formula & symmetry & system & functional & magnetic moment [μB per atom] \\
\hline
MoMnFeZn & F$\bar{4}$3m, cubic & -3% biaxial strain parallel to (001) & DFT (PBEsol) & 0.2 \\